{"formula": "Ge3Si3N8", "sg": "#174", "xc": "PBEsol", "remark": "doubtful", "ΔEf [eV atom⁻¹]": -0.65}
{"formula": "Cd2Ge", "sg": "Fm-3m", "xc": "revTPSS", "ΔEf [eV atom⁻¹]": 0.13}
{"formula": "Pb2SSe", "sg": "#25", "xc": "MS2", "remark": "doubtful: it includes the strain energy of another functional's geometry", "ΔEf [eV atom⁻¹]": -0.51}
{"formula": "Ru11Mo", "sg": "#25", "xc": "SevenNet-0 (machine-learned potential)", "ΔEf [eV atom⁻¹]": 0.00}
{"formula": "TiCo6Ge3Si3", "sg": "P6mm", "xc": "PBE", "remark": "doubtful: it includes the strain energy of another functional's geometry", "ΔEf [eV atom⁻¹]": -0.37}
{"formula": "Hf3Co4Ni2Si6", "sg": "#69", "xc": "PBEsol", "ΔEf [eV atom⁻¹]": -0.83}
{"formula": "Rh6GeSi", "sg": "#123", "xc": "PBE", "ΔEf [eV atom⁻¹]": -0.27}
{"formula": "WVSi2", "sg": "#25", "xc": "PBE", "ΔEf [eV atom⁻¹]": -0.18}
{"formula": "Mg3Au", "sg": "P63/mmc", "xc": "r2SCAN", "remark": "doubtful: it includes the strain energy of another functional's geometry", "ΔEf [eV atom⁻¹]": -0.38}
{"formula": "ScInGa2O6", "sg": "#146", "xc": "SevenNet-l3i5 (machine-learned potential)", "ΔEf [eV atom⁻¹]": -2.15}
{"formula": "Cd3S2Se", "sg": "#156", "xc": "PET-MAD-S 1.6 (machine-learned potential)", "ΔEf [eV atom⁻¹]": -0.80}
{"formula": "CuGaSeTe", "sg": "I4mm", "xc": "PBEsol+D3(BJ)", "remark": "doubtful: it includes the strain energy of another functional's geometry", "ΔEf [eV atom⁻¹]": -0.12}
{"formula": "LiLaRu2O6", "sg": "#44", "xc": "r2SCAN", "ΔEf [eV atom⁻¹]": -1.98}
{"formula": "SnSbCl", "sg": "#156", "xc": "PBE", "ΔEf [eV atom⁻¹]": -0.18}
{"formula": "Cu2InAlO4", "sg": "#164", "xc": "r2SCAN+D3(BJ)", "ΔEf [eV atom⁻¹]": -1.70}
{"formula": "Sn2Ge2SSe3", "sg": "#6", "xc": "rev-vdW-DF2", "ΔEf [eV atom⁻¹]": -0.37}